Computed values

crystal  case  method  remark  result
clean (110) facet of Mo  reaction Hf(NMe2)4 → Hf(NMe2)3* + NMe2* (Hf(NMe2)4 = tetrakis(dimethylamido)hafnium) at a full inhibitor layer of pyridine (bound by pyridine → C5H4N* + ½ H2; 4.6 per nm²), 1.54 nm² cell, gas at 10 Pa  transition-state theory on r2SCAN+rVV10  not checked against measurements; a higher saddle may lie on the way; with estimated vibrations  log10 of the net rate per site in s⁻¹ at 150 °C, ignoring competing reactions -42.0; log10 of the net rate per site in s⁻¹ at 250 °C, ignoring competing reactions -35.2; log10 of the net rate per site in s⁻¹ at 350 °C, ignoring competing reactions -30.5
clean (0001) facet of Ru  reaction [C6H17N2Si]* + Hf(MeCp)2Me(OMe) → Me* + [C6H17N2Si]Hf(MeCp)2(OMe)* (Hf(MeCp)2Me(OMe) = methoxo(methyl)bis(methylcyclopentadienyl)hafnium) at a full inhibitor layer of bis(dimethylamino)dimethylsilane (bound by SiMe2(NMe2)2 → SiC6H17N2* + ½ H2; 1.9 per nm²), 1.57 nm² cell, gas at 10 Pa  transition-state theory on rev-vdW-DF2//r2SCAN+rVV10  not checked against measurements; an unconfirmed saddle; the product can fall back, so it assumes a further step that takes 1 s; with estimated vibrations  log10 of the net rate per site in s⁻¹ at 150 °C, ignoring competing reactions -22.4; log10 of the net rate per site in s⁻¹ at 250 °C, ignoring competing reactions -21.5; log10 of the net rate per site in s⁻¹ at 350 °C, ignoring competing reactions -20.9
NH2/NH-terminated amorphous Si3N4 (4.3 NH2/nm², 4.3 NH/nm²)  reaction [C4H7O2]* + Hf(NMe2)4 → NMe2* + [C4H7O2]Hf(NMe2)3 (Hf(NMe2)4 = tetrakis(dimethylamido)hafnium) at a full inhibitor layer of butanoic acid (bound by nPrCOOH + NH2* → C4H7O2* + NH3; 4.3 per nm²), less one molecule per cell,, 1.16 nm² cell, gas at 10 Pa  transition-state theory on optB88-vdW//r2SCAN+rVV10  not checked against measurements; a higher saddle may lie on the way; its edge-sharing tetrahedra may be unusually reactive; one patch of a glass that a learned potential made; the slab has a lower form; with estimated vibrations  log10 of the net rate per site in s⁻¹ at 150 °C, ignoring competing reactions -30.9; log10 of the net rate per site in s⁻¹ at 250 °C, ignoring competing reactions -26.3; log10 of the net rate per site in s⁻¹ at 350 °C, ignoring competing reactions -23.1
clean (110) facet of W  reaction Hf(OtBu)4 → C16H35HfO4* + H* (by C-H scission; Hf(OtBu)4 = tetrakis(tert-butoxo)hafnium) at a full inhibitor layer of trimethoxy(propyl)silane (bound by Si(nPr)(OMe)3 → SiC5H13O2* + CH2O* + ½ H2; 2.0 per nm²), less one molecule per cell,, 1.48 nm² cell, gas at 10 Pa  transition-state theory on optB88-vdW//r2SCAN+rVV10  not checked against measurements; assumes that the H is carried off; the reference layer relaxed to a lower form; with estimated vibrations  log10 of the net rate per site in s⁻¹ at 150 °C, ignoring competing reactions 3.3; log10 of the net rate per site in s⁻¹ at 250 °C, ignoring competing reactions 2.2; log10 of the net rate per site in s⁻¹ at 350 °C, ignoring competing reactions 0.7
bare TiN(100) surface  reaction Ru(tmm)(CO)3 → Ru(tmm)(CO)2* + CO* (Ru(tmm)(CO)3 = tricarbonyl(trimethylenemethane)ruthenium) at a full inhibitor layer of aniline (bound by aniline → C6H6N* + ½ H2; 4.5 per nm²), less one molecule per cell,, 1.78 nm² cell, gas at 10 Pa  transition-state theory on rev-vdW-DF2//r2SCAN+rVV10  not checked against measurements; from a constrained structure, not a true saddle; the product can fall back, so it assumes a further step that takes 1 s; with estimated vibrations  log10 of the net rate per site in s⁻¹ at 150 °C, ignoring competing reactions -18.1; log10 of the net rate per site in s⁻¹ at 250 °C, ignoring competing reactions -17.3; log10 of the net rate per site in s⁻¹ at 350 °C, ignoring competing reactions -16.7
OH-terminated amorphous Al2O3 (7.2 OH nm⁻²)  reaction O-H* + MoF6 → O-MoF5* + HF at a full inhibitor layer of bis(dimethylamino)dimethylsilane (bound by SiMe2(NMe2)2 + H* → SiC4H12N* + C2H7N; 1.8 per nm²), less one molecule per cell,, 1.11 nm² cell, gas at 10 Pa  transition-state theory on rev-vdW-DF2//r2SCAN+rVV10  not checked against measurements; one patch of a glass that a learned potential made; the slab has a lower form; with estimated vibrations  log10 of the net rate per site in s⁻¹ at 250 °C, ignoring competing reactions 2.4; log10 of the net rate per site in s⁻¹ at 400 °C, ignoring competing reactions 1.6; log10 of the net rate per site in s⁻¹ at 550 °C, ignoring competing reactions 1.2
OH-terminated amorphous SiO2 (4.1 OH nm⁻²)  reaction OH* + triazole → C2H2N3* + H2O (triazole = 1,2,4-triazole), 1.45 nm² cell, gas at 10 Pa  transition-state theory on ωB97M-V//r2SCAN+rVV10  r2SCAN+rVV10 missed its lab check on sticking probabilities; one patch of a glass that a learned potential made; the slab has a lower form  log10 of the net rate per site in s⁻¹ at 150 °C, ignoring competing reactions -5.9; log10 of the net rate per site in s⁻¹ at 250 °C, ignoring competing reactions -4.3; log10 of the net rate per site in s⁻¹ at 350 °C, ignoring competing reactions -3.8; log10 of the net rate per site in s⁻¹ at 450 °C, ignoring competing reactions -3.5
AlN(0001), with NH2 on three in four of the top Al atoms and NH3 on the rest, carrying the product of N-H* + Mo(NtBu)2(NMe2)2 → N-Mo(NtBu)2(NMe2)* + HNMe2  reaction Mo(NtBu)2(NMe2)* + H2 → MoH(NtBu)(NHtBu)(NMe2)*, 1.00 nm² cell, gas at 10 Pa  transition-state theory on HSE06-D3(BJ)//r2SCAN+rVV10  not checked against measurements; the polar slab has an unscreened field; the precursor's own reaction is doubtful; the product can fall back, so it assumes a further step that takes 1 s; with estimated vibrations  log10 of the net rate per site in s⁻¹ at 150 °C, ignoring competing reactions -19.4; log10 of the net rate per site in s⁻¹ at 250 °C, ignoring competing reactions -17.8; log10 of the net rate per site in s⁻¹ at 350 °C, ignoring competing reactions -16.8; log10 of the net rate per site in s⁻¹ at 450 °C, ignoring competing reactions -16.1
OH-terminated amorphous HfO2 (6.7 OH nm⁻²)  reaction C2H5S* → C2H4 + S* + H* at a full inhibitor layer of ethanethiol (bound by EtSH + OH* → C2H5S* + H2O; 3.3 per nm²), 1.19 nm² cell  transition-state theory on HSE06-D3(BJ)//r2SCAN+rVV10  r2SCAN+rVV10 missed its lab check on layers' densities and losses; one patch of a glass that a learned potential made; the reference surface relaxed to a lower form; with estimated vibrations  log10 of the net rate per site in s⁻¹ at 150 °C, ignoring competing reactions -11.6; log10 of the net rate per site in s⁻¹ at 250 °C, ignoring competing reactions -7.0; log10 of the net rate per site in s⁻¹ at 350 °C, ignoring competing reactions -3.9; log10 of the net rate per site in s⁻¹ at 450 °C, ignoring competing reactions -1.6
clean (111) facet of Cu  reaction NMe3 → C3H8N* + H* (by C-H scission; NMe3 = trimethylamine), 0.88 nm² cell, gas at 10 Pa  transition-state theory on r2SCAN+rVV10  this method missed its lab check on sticking probabilities; assumes that the H is carried off  log10 of the net rate per site in s⁻¹ at 150 °C, ignoring competing reactions 0.2; log10 of the net rate per site in s⁻¹ at 250 °C, ignoring competing reactions 0.4; log10 of the net rate per site in s⁻¹ at 350 °C, ignoring competing reactions 0.6; log10 of the net rate per site in s⁻¹ at 450 °C, ignoring competing reactions 0.7
bare Pt(111)  reaction MoO2Cl2 → MoO2Cl* + Cl* at a full inhibitor layer of ethanol (bound by EtOH → C2H5O* + ½ H2; 4.2 per nm²), less one molecule per cell,, 1.67 nm² cell, gas at 10 Pa  transition-state theory on rev-vdW-DF2//r2SCAN+rVV10  not checked against measurements; a lower path may exist; from a constrained structure, not a true saddle; the product can fall back, so it assumes a further step that takes 1 s; the top may be a constrained point on the way into the layer; with estimated vibrations  log10 of the net rate per site in s⁻¹ at 250 °C, ignoring competing reactions -6.1; log10 of the net rate per site in s⁻¹ at 400 °C, ignoring competing reactions -7.7; log10 of the net rate per site in s⁻¹ at 550 °C, ignoring competing reactions -8.6
(2×1)-reconstructed Si0.5Ge0.5(100) with each dimer atom capped by one Cl  reaction Cl* + B2H6 → H* + B2H5Cl, 1.22 nm² cell, gas at 10 Pa  transition-state theory on optB88-vdW//r2SCAN+rVV10  r2SCAN+rVV10 missed its lab check on sticking probabilities; a lower path may exist; one random arrangement of the alloy  log10 of the net rate per site in s⁻¹ at 150 °C, ignoring competing reactions -16.2; log10 of the net rate per site in s⁻¹ at 250 °C, ignoring competing reactions -12.8; log10 of the net rate per site in s⁻¹ at 350 °C, ignoring competing reactions -10.5; log10 of the net rate per site in s⁻¹ at 450 °C, ignoring competing reactions -8.8